| Crystal | System | Method | Remark | Free energy of the pre-reaction complex with respect to the isolated reactants at 25 °C [kJ mol⁻¹] | First transition-state Gibbs energy referenced to infinitely separated reactants (germanium–fluorine bond formation and 2 hydrogen transfers, 25 °C) [kJ mol⁻¹] | Gibbs free energy of the first intermediate (adduct) relative to the separated reactants at 25 °C [kJ mol⁻¹] | ΔG‡ of TS2 (Ge–F bond making with H transfer, 25 °C) measured from the separated reactants [kJ mol⁻¹] | Second-intermediate free energy referenced to the free reactants (adduct, 25 °C) [kJ mol⁻¹] | Gibbs free energy change from the isolated reactants to the third transition state (coupled Ge-Si cleavage and H transfer) at 25 °C [kJ mol⁻¹] |
|---|---|---|---|---|---|---|---|---|---|
| the aqueous cleavage of the Ge-Si bond of Ge(OSiH3)3-SiH3 (a cluster model of SiGe under its native oxide) by HF2⁻ | 3 further explicit waters, etchant at 1 mol/L, associative path | r2SCAN-D4/SMD//B3LYP-D4 | this method missed its lab check | 24.5 | 30.4 | 13.2 | 54.2 | 45.1 | 143.7 |